DFT results

With PBE+D3(BJ), we obtain for the (10-10) surface plane of hexagonal InGaO3 (11.5 Å film) an EA of 4.82 eV.

Calculations on the (11-20) surface plane of trigonal ordered Mg0.25Cd0.5Zn0.25S [P3m1, no. 156] (4.0 Å film) with revPBE+D3(BJ) yield an EA of 3.37 eV.

With rVV10, we obtain for an ultrathin sheet of tetragonal lead monoxide [P4/nmm, no. 129] (3 layers) an EA of 2.83 eV.

With DFT (PBE), we obtain for the (001) surface of diamond cubic Si [Fd-3m] (6.8 Å film, hydrogen-capped) an EA of 3.61 eV.

Calculations on a (110) slab of barium telluride (about 10 Å thick, with Sr for the outermost Ba) with DFT-LDA yield an EA of 3.00 eV.

With PBE+rVV10L, we obtain for a (001) slab of Mg2ZnO3 (about 9 Å thick ({110} on the underlying cubic axes), with Ca for the outermost Mg) an EA of 1.72 eV.

With PBEsol+D3, we obtain for an ultrathin sheet of alpha-stannous oxide (2 layers) an EA of 3.49 eV. Experiment gives SnO (P4/nmm) an electron affinity of 3.8 eV (printed film about 4 nm thick, UPS).

With DFT-LDA, we obtain for the (11-20) surface of SnSi3C4 [P3m1] (8.0 Å film) an EA of 4.86 eV.

With DFT (PBE), we obtain for the (001) surface plane of rutile-type zirconium dioxide (8.1 Å film) an EA of 2.10 eV. In experiments on ZrO2 (phase not stated), the electron affinity is 2.07 eV.

Calculations on a (010) slab of YScInN3 (about 7 Å thick (on the ordered crystal's own axes), with Al for the outermost Y) with r2SCAN meta-GGA yield an EA of 3.59 eV.

Calculations on the (010) surface plane of orthorhombic lanthanum tantalate (15.0 Å film) with DFT (PBE) yield an EA of 2.80 eV.

Calculations on the (11-20) surface plane of ferroelectric LN (7.8 Å film) with HSE06@PBE yield an EA of 3.42 eV. Experiment gives LiNbO3 (R3c) an electron affinity of 1.5 eV.